First-principles data

Crystal, Case, Method, Remark, Result
a-La2O3-coated a-HfO2, "O vacancy (charge +1; spin moment 1 μB; 3.5 Å into the amorphous La2O3 from the interface; nearest its centre are O at 2.4 Å, La at 2.5 Å and La at 2.5 Å) in a stack", PBEsol on HSE06 geometries, atoms' shifts narrowly missed their lab check; one small model of the interface, initial-state O 1s binding-energy shift caused by the defect (one atom 4.3 Å from the defect's centre) 0.12 eV
orthorhombic Hf0.5Zr0.5O2 capacitor with TiN(111) electrodes and an excess of 5.6 oxygen atoms per nm², "Cl on O's site (1.5 Å into the orthorhombic Hf0.5Zr0.5O2 from the electrode's outer plane that the polarization points towards; nearest its centre are Cl at 0.0 Å, Ti at 2.4 Å and Hf at 2.4 Å) in a stack", PBEsol on r2SCAN geometries, atoms' shifts narrowly missed their lab check; one small model of the interface; the oxide has a head-to-head domain wall, initial-state O 1s binding-energy shift caused by the defect (mean over 2 atoms 3.2 Å from the defect's centre) 0.05 eV; initial-state N 1s binding-energy shift caused by the defect (one atom 3.2 Å from the defect's centre) -0.04 eV; initial-state O 1s binding-energy shift caused by the defect (one atom 3.4 Å from the defect's centre) 0.07 eV
orthorhombic-phase (100) Hf0.5Zr0.5O2 on top of a-Al2O3, "O vacancy (charge -1; spin moment 1 μB; at the interface; nearest its centre are Al at 2.1 Å, Hf at 2.1 Å and Zr at 2.1 Å) in a stack", PBEsol on HSE06 geometries, atoms' shifts narrowly missed their lab check; one small model of the interface; the alloy is an ordered stand-in, "initial-state O 1s binding-energy shift caused by the defect (one atom 3.2 Å from the defect's centre) -0.13 eV; initial-state O 1s binding-energy shift caused by the defect (one atom 3.4 Å from the defect's centre, the lower in value of 2 sorts there) -0.42 eV; initial-state O 1s binding-energy shift caused by the defect (one atom 3.4 Å from the defect's centre, the higher in value of 2 sorts there) -0.26 eV; initial-state O 1s binding-energy shift caused by the defect (one atom 3.5 Å from the defect's centre) -0.19 eV"
amorphous ZrO2 on amorphous SiO2, "O vacancy (charge 0; 3.1 Å into the amorphous SiO2 from the interface; nearest its centre are Si at 1.4 Å, Si at 1.4 Å and O at 2.2 Å) in a stack", PBEsol on HSE06 geometries, atoms' shifts narrowly missed their lab check; one small model of the interface, "initial-state O 1s binding-energy shift caused by the defect (one atom 3.6 Å from the defect's centre, the lower in value of 2 sorts there) -0.02 eV; initial-state O 1s binding-energy shift caused by the defect (one atom 3.6 Å from the defect's centre, the higher in value of 2 sorts there) 0.06 eV; initial-state Si 2p binding-energy shift caused by the defect (one atom 3.6 Å from the defect's centre) -0.04 eV; initial-state O 1s binding-energy shift caused by the defect (one atom 3.7 Å from the defect's centre) -0.01 eV"
amorphous SiO2 film with TaN(001) top and bottom electrodes and 4.0 × 10¹⁴ cm⁻² of extra oxygen, "interstitial N (2.0 Å into the amorphous SiO2 from the electrode's outer plane; nearest its centre are N at 0.0 Å, Si at 1.7 Å and Ta at 1.8 Å) in a stack", PBEsol on r2SCAN geometries, atoms' shifts narrowly missed their lab check; one small model of the interface; atoms move off their sites, initial-state O 1s binding-energy shift caused by the defect (one atom 3.3 Å from the defect's centre) 0.04 eV; initial-state Si 2p binding-energy shift caused by the defect (one atom 3.4 Å from the defect's centre) -0.29 eV
monoclinic HfO2(001) between TaN(001) electrodes, "O vacancy (1.9 Å into the monoclinic HfO2(001) from the electrode's outer plane; nearest its centre are N at 0.8 Å, Hf at 1.5 Å and Ta at 2.1 Å) in a stack", PBEsol on r2SCAN geometries, "atoms' shifts narrowly missed their lab check; one small model of the interface; the stack has a lower, rebuilt form; atoms move off their sites", "initial-state O 1s binding-energy shift caused by the defect (one atom 2.9 Å from the defect's centre, the lower in value of 2 sorts there) -0.10 eV; initial-state O 1s binding-energy shift caused by the defect (one atom 2.9 Å from the defect's centre, the higher in value of 2 sorts there) 0.04 eV; initial-state N 1s binding-energy shift caused by the defect (one atom 2.9 Å from the defect's centre) 0.09 eV; initial-state N 1s binding-energy shift caused by the defect (one atom 3.0 Å from the defect's centre) -0.05 eV; initial-state O 1s binding-energy shift caused by the defect (one atom 3.0 Å from the defect's centre) 0.01 eV; initial-state Ta 4f binding-energy shift caused by the defect (one atom 3.1 Å from the defect's centre) 0.32 eV"
Hf0.5Zr0.5O2/SiO2/(001) Si heterostructure, "O vacancy (charge 0; 1.7 Å into the amorphous SiO2 from the SiO2/Hf0.5Zr0.5O2 interface nearest the channel's lower face; nearest its centre are Si at 1.4 Å, Si at 1.5 Å and O at 2.4 Å) in a stack", PBEsol on HSE06 geometries, atoms' shifts narrowly missed their lab check; one small model of the interface, "initial-state O 1s binding-energy shift caused by the defect (one atom 2.8 Å from the defect's centre, the 2nd highest in value of 3 sorts there) 0.04 eV; initial-state O 1s binding-energy shift caused by the defect (one atom 2.8 Å from the defect's centre, the highest in value of 3 sorts there) 0.11 eV; initial-state Si 2p binding-energy shift caused by the defect (one atom 2.9 Å from the defect's centre) -0.05 eV; initial-state O 1s binding-energy shift caused by the defect (one atom 3.1 Å from the defect's centre) 0.05 eV; initial-state O 1s binding-energy shift caused by the defect (one atom 3.2 Å from the defect's centre) 0.04 eV; initial-state Zr 3d binding-energy shift caused by the defect (one atom 3.5 Å from the defect's centre) -0.01 eV"
a-SiO2-coated a-InGaZnO4, "O vacancy with added N (charge -1; 1.3 Å into the amorphous InGaZnO4 from the interface; nearest its centre are N at 0.0 Å, Ga at 1.9 Å and In at 2.1 Å) in a stack", PBEsol on HSE06 geometries, atoms' shifts narrowly missed their lab check; one small model of the interface, "initial-state O 1s binding-energy shift caused by the defect (one atom 3.1 Å from the defect's centre) -0.16 eV; initial-state O 1s binding-energy shift caused by the defect (mean over 2 atoms 3.2 Å from the defect's centre) -0.24 eV; initial-state O 1s binding-energy shift caused by the defect (one atom 3.3 Å from the defect's centre) -0.26 eV; initial-state O 1s binding-energy shift caused by the defect (one atom 3.4 Å from the defect's centre, the lower in value of 2 sorts there) -0.41 eV; initial-state O 1s binding-energy shift caused by the defect (one atom 3.4 Å from the defect's centre, the higher in value of 2 sorts there) -0.29 eV; initial-state Si 2p binding-energy shift caused by the defect (mean over 2 atoms 3.5 Å from the defect's centre) -0.35 eV"
structural model 3 of SiO2 on (001)-oriented Si, "Si vacancy with added H (charge +1; 3.1 Å into the Si from the interface; nearest its centre are H at 0.6 Å, Si at 1.9 Å and Si at 2.1 Å) in a stack", PBEsol on HSE06 geometries, atoms' shifts narrowly missed their lab check; one small model of the interface; atoms move off their sites, initial-state O 1s binding-energy shift caused by the defect (one atom 3.9 Å from the defect's centre) 0.35 eV; initial-state Si 2p binding-energy shift caused by the defect (one atom 4.1 Å from the defect's centre) 0.20 eV; initial-state Si 2p binding-energy shift caused by the defect (one atom 4.2 Å from the defect's centre) 0.29 eV; initial-state O 1s binding-energy shift caused by the defect (one atom 4.2 Å from the defect's centre) 0.41 eV; initial-state Si 2p binding-energy shift caused by the defect (one atom 4.3 Å from the defect's centre) 0.14 eV
Al2O3 on GaN(0001), "O vacancy with added 2 H (charge 0; 0.7 Å into the amorphous Al2O3 from the interface at the Ga face (0001) of GaN; nearest its centre are H at 0.9 Å, H at 1.4 Å and Ga at 1.6 Å) in a stack", PBEsol on HSE06 geometries, atoms' shifts narrowly missed their lab check; one small model of the interface; the glass has partly ordered, "initial-state O 1s binding-energy shift caused by the defect (one atom 3.2 Å from the defect's centre) 0.07 eV; initial-state O 1s binding-energy shift caused by the defect (one atom 3.4 Å from the defect's centre, the lower in value of 2 sorts there) -0.17 eV; initial-state O 1s binding-energy shift caused by the defect (one atom 3.4 Å from the defect's centre, the higher in value of 2 sorts there) 0.04 eV; initial-state Ga 2p binding-energy shift caused by the defect (one atom 3.4 Å from the defect's centre) -0.07 eV; initial-state Ga 2p binding-energy shift caused by the defect (one atom 3.9 Å from the defect's centre) -0.03 eV; initial-state O 1s binding-energy shift caused by the defect (one atom 3.9 Å from the defect's centre) 0.41 eV"